Calculated properties

formula & symmetry & theory & volume [Å³ per atom] \\
\hline
Cs2ThIBr5 & I4mm & DFT-PBEsol & 40.0 \\